Simulation summary

crystal & case & method & remark & result \\
\hline
gas-phase dissociative electron attachment e⁻ + LaCp2Br → LaCpBr⁻ + Cp & - & B2GP-PLYP-D3(BJ)//ωB97X-D3(BJ) & not checked against measurements & thermochemical threshold energy at 0 K 3.81 eV \\
first transition state in the aqueous cleavage of the Si-O bond of Si(OH)3-OGe(OH)3 (a cluster model of SiGe's oxide) by H2PO4⁻ & 3 further explicit waters, etchant at 1 mol/L, associative path; at this point: Si-O forms & ωB97M-V/SMD//B3LYP-D4 & - & Si-O Wiberg bond order (bond to the leaving group) 0.70; intrinsic atomic orbital charge on the central Si 1.90 e; intrinsic atomic orbital charge on the leaving O -0.98 e; Si-O Wiberg bond order (forming bond) 0.26 \\
an O vacancy near the interface of Al2O3 on Al0.25Ga0.75N(0001) & 3.1 Å into the amorphous Al2O3 from interface 1, the Ga face, (0001), of Al0.25Ga0.75N against Al2O3, at a site bonded to 3 Al, Fermi level at the VBM of Al0.25Ga0.75N, against O2 molecules & HISS & one site in one model; not converged with the cell's size; a lower structure may be missing; not checked against measurements & formation energy (charge +2) -0.17 eV \\
decomposition of Ru(CO)₅* to Ru(CO)₄* + CO* on Al-terminated RuAl(100) with an overlayer of 14.9 Al atoms nm⁻² & 1.61 nm² surface supercell & rev-vdW-DF2 & the surface itself rearranges; the layer is metastable; further bonds break past the saddle & Ru-C distance in the transition state (breaking bond) 2.83 Å; magnitude of the transition state's imaginary frequency (rigid slab) 49 cm-1; net Bader charge on the adsorbate in the transition state -6.91 e; zero-point correction to the forward barrier -0.02 eV \\
the aqueous cleavage of the Si-Ge bond of SiH2-Ge on an edge of a ten-atom cage cut from silicon and capped with H, as on a (100) face, with Si elsewhere (a cluster model of SiGe) by F⁻ & 3 further explicit waters, etchant at 1 mol/L, associative path & ωB97M-V/SMD//B3LYP-D4 & this method missed its lab check; ωB97M-V's barriers for Ge and SiGe are far above those from measured etch rates & gas-phase electronic part of the Gibbs energy barrier at 25 °C -71.3 kJ/mol; continuum solvation part of the Gibbs energy barrier at 25 °C 100.1 kJ/mol; zero-point part of the Gibbs energy barrier at 25 °C -3.0 kJ/mol; thermal enthalpy part of the Gibbs energy barrier at 25 °C -2.1 kJ/mol; entropic (-TΔS) part of the Gibbs energy barrier at 25 °C 61.6 kJ/mol \\
AlGaSe₂Te monolayer of the α-In₂Se₃ structure type, stacked Se-Al-Te-Ga-Se upward from the bottom & reversed form (fourfold metal above) on the polar form's lattice, polar form being the one with its fourfold metal below & DFT (PBEsol) & not checked against measurements; the gap closes away from the polar form, so it's sensitive to the k-mesh; the polar form is unstable & energy relative to the polar form -377.70 meV per 5-atom cell \\
O on N's site with added H near the interface of Al2O3 on GaN(0001) & d = 6.2 Å into GaN, interface 2: N-polar GaN(0001̄)/Al₂O₃ & HSE06 hybrid DFT & one site in one model & net spin moment (charge state +1) 1 μB; largest Hirshfeld spin of one atom, on Ga (charge state +1) 0.29 μB \\
Co(CO)3(NO) adsorbed on Si-terminated CoSi2(111) precovered with 8.1 Cl per nm² & 1.12 nm² cell & rev-vdW-DF2 & the surface itself rearranges & net Bader charge on the adsorbate 0.00 e; work function change on adsorption 0.05 eV; highest harmonic wavenumber of the adsorbate 2074 cm-1 \\
formation of SiH₃(OH) and Hf(OH)₂(OSiH₃)₂ from H₂O and Hf(OH)(OSiH₃)₃ in aqueous solution & pure water as a continuum only, non-dissociated solutes at 1 mol/L & ωB97M-V/C-PCM//B3LYP-D4 & checked against only a few measurements & Gibbs energy of reaction at 25 °C 15.4 kJ/mol \\
otherwise H-covered Ge(001)-2×1 & reaction SiCl3* + H* → SiCl2* + HCl(g) (elimination from an adsorbed fragment; the group's Cl leaves with the other site's H, and its Si atom bonds to that site) at the two atoms of one dimer (Ge-SiCl3 and Ge-H), 2.56 nm² cell & r2SCAN+rVV10 & - & zero-point correction to the activation barrier -0.06 eV; zero-point correction to the reaction energy (to the separated products) -0.06 eV \\
bare (1̄11) surface of monoclinic HfO₂ & Cl atom (bonded to Al) of intact adsorbed AlCl3, 0.76 nm⁻² coverage & r2SCAN ΔSCF on r2SCAN+rVV10 geometries & not checked against measurements & core-level Cl 2p3/2 binding-energy shift (relative to Cl bonded to Al in gaseous AlCl3) -2.24 eV; initial-state part of the Cl 2p3/2 shift (relative to Cl bonded to Al in gaseous AlCl3) -1.28 eV; final-state (screening) part of the Cl 2p3/2 shift (relative to Cl bonded to Al in gaseous AlCl3) -0.96 eV \\
gaseous Zr(OMe)4(SMe2) & name: (dimethyl sulfide)tetramethoxozirconium & binary-encounter-Bethe (BEB) theory on G0W0 levels//ωB97X-D3(BJ) & not checked against measurements & electron-impact ionization rate coefficient (Maxwellian electrons, kT = 2 eV) 9.6e-16 m³/s; electron-impact ionization rate coefficient (Maxwellian electrons, kT = 3 eV) 7.5e-15 m³/s; electron-impact ionization rate coefficient (Maxwellian electrons, kT = 5 eV) 4.7e-14 m³/s; electron-impact ionization rate coefficient (Maxwellian electrons, kT = 10 eV) 2.4e-13 m³/s \\